First-principles data

formula, space group, system, functional, remark, result
Sr2PbSnO6, P21/c, -, MACE-MPA-0 (machine-learned potential), -, bulk modulus 124 GPa
NbWSi, Pnma, -, hybrid DFT (HSE06), -, Debye temperature from elastic constants 433.0 K
CsLiSnCl6, P312, -, rev-vdW-DF2, -, mean atomic volume 32.3 Å3/atom
AlB3As4, Cm, -, B3LYP+SOC, -, calculated band gap 1.78 eV
InAlAsSb, P3m1, -, B3LYP, -, calculated band gap 0.91 eV
TiPt2Se5Te, Cm, pressure: 6 GPa, PBEsol+DMFT, -, largest lasting magnetic moment of any d shell in the paramagnetic regime 0.086 Bohr magnetons; maximum equal-time d-shell moment 1.508 Bohr magnetons; effective mass enhancement 1.046
AlInO2, I4mm, "under uniaxial strain of +2% in the [110] direction, other dimensions fixed", DFT (r2SCAN), -, εs 9.6
Ta2V3Ni, R-3m, -, DFT (PBEsol), -, ΔEf -0.16 eV/atom
NbMo2AlC2, P63/mmc, -, DFT (r2SCAN), -, "density 7.342 g/cm^3; ⟨dNN⟩ 2.246 Å; a-axis length 3.060 Å; lattice parameter c 18.73 Å; ⟨dNN⟩ (Nb site, 6-fold coordination) 2.219 Å"
Zn8SeTe7, P-4m2, -, TASK, -, mh* (harmonic average over directions) 0.270 m₀
Ti2GaP, Cmcm, fixed Zr2GaP cell, DFT (PBEsol), without LO-TO splitting, highest phonon wavenumber at q = 0 (without LO–TO splitting) 340 1/cm
Mg2AlBiO6, R3, -, DFT (r2SCAN), -, ΔEf -2.34 eV/atom